* intermetallic La₂YCo₉ (R3̄m, rhombohedral): r2SCAN meta-GGA mean atomic volume 15.4 Å3/atom
* Ca2MgZn3Ge4 (P-4m2): r2SCAN meta-GGA single-crystal elastic constant C11 102 GPa, single-crystal elastic constant C12 55.8 GPa, single-crystal elastic constant C13 31.8 GPa, single-crystal elastic constant C33 146 GPa, single-crystal elastic constant C44 30.2 GPa, single-crystal elastic constant C66 28.5 GPa
* Ba4Co3NbO12 (P1): r²SCAN+U shifted to the HSE06 gap principal refractive index at 589 nm (48° from b) 2.44, 589 nm refractive index along an indicatrix axis inclined at 16° to a 2.47, principal index of refraction at λ = 589 nm with vibration direction 5° from c 2.63
* bismuth gold oxide BiAuO₂ (C2/m, monoclinic): r²SCAN shifted to the HSE06 gap 589 nm refractive index along an indicatrix axis inclined at 14° to a 2.52, principal index of refraction at λ = 589 nm with vibration direction 23° from c 2.60, refractive index along the b axis at 589 nm 2.70
* magnesium iridium phosphide MgIr₃P₂ (C2/m, monoclinic): r2SCAN meta-GGA volume-normalized absorption cross section of a small nanosphere in water (400–700 nm) 12 μm²/μm³, volume-normalized absorption cross section of a small nanosphere in water (700–1350 nm) 4.2 μm²/μm³
* La2In (P-6m2): r2SCAN meta-GGA 5p orbital population per In atom (occupied states) 2.2, occupied In 5p band centre relative to EF -1.09 eV
* Cs₂PuI₂Br₄ (I4/mmm, tetragonal): r²SCAN+rVV10 magnetic moment per atom 0.00 μ_B/atom
* rubidium sodium silver fluoride RbNaAgF₆ (C2, monoclinic): r2SCAN meta-GGA me* 42.00 m₀
* sodium palladium fluoride NaPdF₄ (P2₁/c, monoclinic): r2SCAN meta-GGA electron DOS mass mde 3.4 m₀, NC (300 K) 1.6e+20 per cm³, E(next same-spin CB) − E(lowest CB) 1.03 eV, hole effective mass mp* 4.4 m₀, DOS effective mass m*_DOS (holes) 6.4 m₀, effective density of states in the valence band at 300 K 4e+20 per cm³
* intermetallic ScAu₂Zn₂Ga (P3̄m1, trigonal): r2SCAN meta-GGA mean atomic volume 16.9 Å3/atom
* lead titanium oxide Pb₃Ti₂O₇ (I4/mmm, tetragonal): HSE06 hybrid DFT computed Eg (direct) 3.10 eV, computed band-gap energy (incl. SOC) 2.62 eV, computed lowest direct bandgap including spin-orbit interaction 2.81 eV
* lanthanum magnesium aluminum oxide La₂MgAlO₆ (R3̄, rhombohedral): r2SCAN meta-GGA spectral position of the reflectivity minimum 580 nm, reflectivity at the bottom of the spectral dip 4 %
* Yb2RhWO6 (C2/m): r²SCAN+U 5d orbital population per Yb atom (occupied states) 1.0, occupied Yb 5d band centre relative to EF -5.28 eV, 4f orbital population per Yb atom (occupied states) 13.5, occupied Yb 4f band centre relative to EF -1.05 eV, 4d orbital population per Rh atom (occupied states) 7.9, occupied Rh 4d band centre relative to EF -1.55 eV
* neptunium iron germanide NpFe₂Ge₂ (C2/m, monoclinic): r2SCAN meta-GGA modulus of the Np atomic spin moment with SO coupling 3.55 Bohr magnetons, modulus of the Fe atomic spin moment with SO coupling 2.68 Bohr magnetons
* intermetallic Ca₃Au₅ (P6̄2m, hexagonal): r2SCAN meta-GGA spectral position of the reflectivity minimum 580 nm, reflectivity at the bottom of the spectral dip 54 %
* Cd(SH)₂ (P1̄, triclinic): r²SCAN+rVV10 minimum H–S interatomic distance 1.35 Å, minimum Cd–S interatomic distance 2.53 Å